{"formula": "monoclinic hafnium(IV) oxide", "sg": "P21/c", "case": "Sr-for-Hf substitution neighboring a S-for-O substitution, charge -1, spin 1/2, on the O site with 3 Hf at a mean 2.08 Å, about C1 symmetry, nucleus: Hf with 7 O at 2.06 to 2.25 Å and 1 S at 2.73 Å, 2.73 Å from the atom with the most spin", "xc": "DD-PBE0 on HSE06 geometries", "remark": "this charge is never the stable one; the isotropic part lacks core polarization", "A_iso(¹⁷⁷Hf) [MHz]": -11.0, "¹⁷⁷Hf anisotropic hyperfine parameter b (A∥ = a + 2b) [MHz]": 0.31}